First-principles data

## thallium lanthanum selenide TlLaSe2 (R-3m, no. 166)
HSE06 results
theoretical band-gap energy: 2.09 eV

## benitoite-type BaSnSi3O9
DD-r²SCANH with spin-orbit coupling results
theoretical band-gap energy: 7.97 eV

## BeCo2O4 (Fd-3m)
HSE06 results
theoretical band-gap energy: 4.07 eV

## germanium selenide (P-3m1, no. 164)
HSE06 results
theoretical band-gap energy: 1.43 eV
experimental value: GeSe (orthorhombic, Pnma): band gap 1.16 eV

## Cu2SiO3 (Cmc21, no. 36)
HSE06 results
theoretical band-gap energy: 2.97 eV

## strontium lutetium oxide (Pnma, no. 62)
HSE06 results
theoretical band-gap energy: 5.29 eV

## magnesium gold protactinium oxide Mg2Au3PaO6 (C2/m, no. 12)
DD-r²SCANH with spin-orbit coupling results
theoretical band-gap energy: 2.97 eV

## potassium pentafluorotellurate (Pnma, no. 62)
HSE06 results
theoretical band-gap energy: 6.90 eV